| crystal | system | method | remark | result |
|---|---|---|---|---|
| aqueous cleavage of the Ge-Ge bond of GeH3-GeH3 (a cluster model of germanium) by OH⁻ with N(CH3)4⁺ | 3 further explicit waters, etchant at 1 mol/L, its parts already together, direct path with no adduct | ωB97M-V/SMD//B3LYP-D4 | this method missed its lab check; a structure keeps a stray imaginary mode | electronic energy of TS2 (H transfer) relative to the separated reactants 56.0 kJ mol⁻¹ |
| aqueous cleavage of the Si-Si bond of SiF-Si at a corner of a ten-atom cage cut from silicon and capped with H, as on a (111) face (a cluster model of silicon) by acid hydrolysis with H3O⁺ | 3 further explicit waters, etchant at 1 mol/L, associative path | ωB97M-V/SMD//B3LYP-D4 | this method missed its lab check; no saddle was found, so a constrained structure stands in for it; probably too high, as the hydronium must stay beside the bond | TS2 electronic energy relative to separated reactants (Si-Si bond breaking, H transfer) 102.3 kJ mol⁻¹ |
| aqueous PAA oxidation of the Si-C bond of SiF3-CH2SiH3, cluster model of SiC or SiCO | 3 further explicit waters, etchant at 1 mol/L, multistep oxidation | ωB97M-V/SMD//B3LYP-D4 | this method missed its lab check; probably too high, as this functional overestimates saddles with a long O-O bond | ΔE(TS2) relative to separated reactants, C-O formation with Si-C and O-O cleavage 62.3 kJ mol⁻¹ |
| the aqueous cleavage of the Al-N bond of AlF2(H2O)-NHAl(OH)2(H2O) (a cluster model of AlN) by H3PO4 | 3 further explicit waters, etchant at 1 mol/L, a path on which the metal first binds the new group | ωB97M-V/SMD//B3LYP-D4 | this method missed its lab check; no saddle was found, so a constrained structure stands in for it; includes the metal's uptake of water; the metal may hold too few waters; forms with a further bridge, which can be much lower, were left out | electronic energy of TS2 (Al-N bond cleavage) relative to the separated reactants -62.1 kJ mol⁻¹ |